Computed values

We ran r2SCAN on monoclinic TaLaO$_{4}$ (temp. 300 K) and found that its v$_{median}$ of heat carriers along the axis of largest κ is 2.1 km/s and its median τ of heat-carrying phonons along the κ$_{max}$ direction is 3.7 ps. We ran r2SCAN+SOC on CB electrons in Mg$_{7}$Ba$_{6}$F$_{26}$ (Immm) and found that its maximum power factor divided by relaxation time at 300 K is 3.0 ×10¹⁰ W/(m K² s), its maximum power factor divided by relaxation time at 600 K is 8.0 ×10¹⁰ W/(m K² s) and its maximum power factor divided by relaxation time at 900 K is 13 ×10¹⁰ W/(m K² s). When Fe$_{2}$BaOS$_{2}$ (Pmmn) is calculated with r2SCAN, the Ba RMS displacement per axis at 298 K is 0.101 Å, the Fe RMS displacement per axis at 298 K is 0.103 Å, the O RMS displacement per axis at 298 K is 0.109 Å and the S RMS displacement per axis at 298 K is 0.098 Å. We ran r2SCAN+SOC on ErTlSe$_{2}$ (R$\bar{3}$m) and found that its intrinsic Seebeck coefficient at 900 K is 360 μV K⁻¹.